Computed values

| Crystal | Space group | Case | Functional | Lattice thermal conductivity in its best direction at 300 K by the Boltzmann equation in r2SCAN [W/(m K)] | Mean lattice thermal conductivity with one isotope of each element at 300 K by the Boltzmann equation in r2SCAN [W/(m K)] | Share of the heat-carrying phonons' scattering that is by four-phonon collisions at 300 K by the Boltzmann equation in r2SCAN [%] | Free path beyond which half of the heat is carried at 300 K by the Boltzmann equation in r2SCAN [nm] | Lattice thermal conductivity along a at 300 K by the Boltzmann equation in r2SCAN [W/(m K)] | Lattice thermal conductivity along b at 300 K by the Boltzmann equation in r2SCAN [W/(m K)] |
|---|---|---|---|---|---|---|---|---|---|
| Ag3TaTe4 | P-43m, cubic | temperature: 300 | r2SCAN+rVV10 | 2.18 | 2.19 | 34.4 | 88.6 | 2.18 | 2.18 |